At the HSE06 level, interstitial hydrogen in amorphous indium gallium zinc oxide (In:Ga:Zn = 3:1:1) (mean over 10 sites with 2 In around the site) (remark: a learned potential made the glass; not checked against measurements; in r2SCAN it would probably ionise first at some sites) shows a lowest single-hop barrier (charge -1, H moves among the metals) of 0.65 eV.
At the HSE06 level, a single H trapped at an O vacancy in amorphous In–Zn–O with an In:Zn cation ratio of 1:5 (mean over 5 sites with 4 Zn around the site) (remark: a learned potential made the glass; not checked against measurements) shows a lowest single-hop barrier (charge +1, H moves among the metals) of 1.42 eV.
According to HISS, the interstitial H₂ molecule in InGaZnO₄ (amorphous, 3 K/ps cooling) (mean over sites beside voids) (remark: a learned potential made the glass; not checked against measurements) has a lowest single-hop barrier (charge 0, from H2 to one H on metal and a hydroxyl) of 0.68 eV and a lowest single-hop barrier (charge 0, H2 moves to another place) of 0.83 eV.
At the HSE06 level, interstitial hydrogen in amorphous indium gallium zinc oxide (In:Ga:Zn = 1:1:4) (mean over 9 sites with 2 Zn around the site) (remark: a learned potential made the glass; not checked against measurements; in r2SCAN it would probably ionise first at some sites) shows a lowest single-hop barrier (charge -1, H moves among the metals) of 0.58 eV.